DFT results

| Compound | Space group | System | Functional | Result |
|---|---|---|---|---|
| MgIn2Se4 | R-3m | gap: G0W0, wavelength: 589, thickness: 500 | r2SCAN with independent particles and G0W0's gap | variation of the optical absorption onset with polarisation 0.63 eV; α(589 nm) 1.14 per μm; photovoltaic efficiency limit for an absorber thickness of 500 nm 20.4 %; IPA optical dielectric constant 5.87 |
| ordered La2SnBr0.5Cl1.5 | P3m1 | gap: HSE06, wavelength: 589, thickness: 500 | r2SCAN+rVV10 with independent particles and HSE06's gap | variation of the optical absorption onset with polarisation 0.34 eV; α(589 nm) 30.33 per μm; photovoltaic efficiency limit for an absorber thickness of 500 nm 9.4 %; IPA optical dielectric constant 11.47 |
| AgAlP2Se6 | P-31c | gap: G0W0, wavelength: 475, thickness: 500 | r2SCAN+rVV10 with independent particles and G0W0's gap | variation of the optical absorption onset with polarisation 0.03 eV; α(475 nm) 0.23 per μm; photovoltaic efficiency limit for an absorber thickness of 500 nm 6.9 %; IPA optical dielectric constant 7.64 |
| Ba2ZnAs2 | Ibam | gap: G0W0, wavelength: 589, thickness: 500 | r2SCAN with independent particles and G0W0's gap | variation of the optical absorption onset with polarisation 0.11 eV; α(589 nm) 5.12 per μm; photovoltaic efficiency limit for an absorber thickness of 500 nm 25.7 %; IPA optical dielectric constant 8.67 |
| ZnSc2S4 | Fd-3m | gap: G0W0, wavelength: 480, thickness: 500 | r2SCAN+rVV10 with independent particles and G0W0's gap | variation of the optical absorption onset with polarisation 0.00 eV; α(480 nm) 0.48 per μm; photovoltaic efficiency limit for an absorber thickness of 500 nm 9.3 %; IPA optical dielectric constant 6.08 |
| ordered HgBr0.5Cl0.5 | I4mm | gap: HSE06, wavelength: 589, thickness: 500 | r2SCAN+rVV10 with independent particles and HSE06's gap | variation of the optical absorption onset with polarisation 0.02 eV; α(589 nm) 0.00 per μm; photovoltaic efficiency limit for an absorber thickness of 500 nm 0.3 %; IPA optical dielectric constant 5.36; Abbe's number 11.6 |
| BeCr12GeO21 | R3 | gap: own, wavelength: 589, thickness: 500 | r2SCAN+U with independent particles and r2SCAN+U's gap | variation of the optical absorption onset with polarisation 0.01 eV; α(589 nm) 0.00 per μm; photovoltaic efficiency limit for an absorber thickness of 500 nm 6.7 %; IPA optical dielectric constant 5.63 |
| cubic K2LiAlF6 | Fm-3m | gap: HSE06, wavelength: 150, thickness: 500 | r2SCAN with independent particles and HSE06's gap | variation of the optical absorption onset with polarisation 0.00 eV; α(150 nm) 0.00 per μm; photovoltaic efficiency limit for an absorber thickness of 500 nm 0.0 %; IPA optical dielectric constant 2.00; Abbe's number 137.1 |